BEEF-vdW on rescaled rev-vdW-DF2 geometries predicts that Hf filling a single Ni vacancy 0.7 Å beneath the δ-Ni$_2$Si(100) surface with Ni termination (axes b < a < c) (remark: the same calculation in rev-vdW-DF2 missed its lab check on pure metals; the clean slab may be magnetic) has a formation energy of substitutional Hf on the Ni site, referenced to solid Hf and ferromagnetic solid Ni of 0.67 eV.
r2SCAN+rVV10 on rescaled rev-vdW-DF2 geometries gives Si in place of one Mo atom 5.0 Å below the Si-terminated tetragonal MoSi2(112) surface (remark: the same calculation in rev-vdW-DF2 missed its lab check on pure metals) an E$_f$(Si_Mo) with respect to solid Si and Mo of 4.63 eV.
rev-vdW-DF2 predicts that substitutional S at a site 1.8 Å below the Rh(100) surface (S relaxes off the site) (remark: this method missed its lab check on pure metals; metastable, as the impurity lies over 1 eV lower away from the site) has a formation energy of substitutional S on the Rh site relative to H$_2$S(g) − H$_2$(g) and Rh(s) of 0.12 eV and a segregation energy relative to the equivalent site 3.7 Å below the surface (negative if this site is favored) of -0.97 eV.
RPBE on rescaled rev-vdW-DF2 geometries predicts that a single Ge-for-Ta substitution 3.3 Å deep in the N-terminated ε-TaN(10$\bar{1}$1) slab (remark: the same calculation in rev-vdW-DF2 missed its lab check on pure metals) has an E$_f$(Ge_Ta) with respect to solid Ge and Ta of 3.87 eV.